First-principles data

## BaCrCuO5Y (#99)
CHGNet 0.3.0 (machine-learned potential) results
bulk modulus: 95 GPa

## HgPbTe2 (P4/mmm)
vdW-DF2 results
bulk modulus: 30 GPa

## F6NiZr (#225)
PBE results
bulk modulus: 84 GPa

## B3Al2P3As2 (Imm2)
PBEsol results
bulk modulus: 116 GPa

## CdHgSTe (#25)
PET-MAD-S 1.6 (machine-learned potential) results
bulk modulus: 46 GPa

## Pt3HgO6 (Cmmm)
MACE-MPA-0 (machine-learned potential) results
bulk modulus: 178 GPa

## Si3Ta2Zr (#164)
MACE-MPA-0 (machine-learned potential) results
bulk modulus: 126 GPa

## AlBaGe (#187)
PBEsol results
bulk modulus: 48 GPa

## wurtzite AlSb (P63mc)
revPBE+D3(BJ) results
bulk modulus: 58 GPa
expt.: AlSb (zincblende, F-43m): bulk modulus 58 GPa

## Al2PSb (P3m1)
PET-OMAD-S (machine-learned potential) results
bulk modulus: 63 GPa

## F4NaY (#166)
SevenNet-0 (machine-learned potential) results
bulk modulus: 50 GPa

## C (#227)
rev-vdW-DF2 results
bulk modulus: 438 GPa
expt.: bulk modulus 442 GPa (diamond)

## cubic HfO3Sr
PET-OMat-S (machine-learned potential) results
bulk modulus: 162 GPa

## Ge3P4 (#176)
PET-OMAD-S (machine-learned potential) results
bulk modulus: 49 GPa

## CMg2 (#225)
PBEsol results
bulk modulus: 95 GPa
expt.: bulk modulus 87 GPa (cubic)

## Hf2GeSn (R3m)
PBEsol results
bulk modulus: 98 GPa

## ZrSiSe (P4/nmm), on the lattice of ZrSiS
MACE-MPA-0 (machine-learned potential) results
bulk modulus: 210 GPa
expt.: ZrSiSe (tetragonal P4/nmm): bulk modulus 80 GPa (298 K, Birch-Murnaghan fit, B0' = 16, high-pressure synchrotron XRD)

## SnGe6Pb (Pm)
GFN1-xTB (tight binding) results
bulk modulus: 61 GPa

## CsCl-type RbI (Pm-3m), at 1 GPa
PBE results
bulk modulus: 16 GPa
expt.: RbI (CsCl structure, Pm-3m): bulk modulus 10.1 GPa (high-pressure phase, equation-of-state fit extrapolated to zero pressure, high-pressure X-ray diffraction)

## bcc W
PBEsol results
bulk modulus: 326 GPa
expt.: bulk modulus 311 GPa (bcc, single crystal, 300 K, adiabatic)

## W2Ru3 (R-3m)
PET-OMat-S (machine-learned potential) results
bulk modulus: 275 GPa

## CuIrSc4Zn2 (#166)
PET-MAD-S 1.6 (machine-learned potential) results
bulk modulus: 90 GPa

## Ti2TaMoSi4 (Pmm2)
SevenNet-l3i5 (machine-learned potential) results
bulk modulus: 140 GPa

## Pd2Si (I4/mmm)
MACE-MPA-0 (machine-learned potential) results
remark: doubtful
bulk modulus: 137 GPa